Computed values

* Br3 Cr1 In1 (P21/c, monoclinic): rev-vdW-DF2 (remark: doubtful: the gap is so narrow that the bands may be inverted) CBM effective mass 1.08 m_e
* Al3 B2 Ga1 N6 (P3m1, trigonal): TPSS CBM effective mass 0.43 m_e
* Mn2SeSO8 (Amm2), +2% biaxial strain in the (001) plane: GGA-PBE (remark: doubtful) CBM effective mass 1.39 m_e
* Mg4 S2 Se1 Te1 (Cm, monoclinic): r²SCAN CBM effective mass 0.27 m_e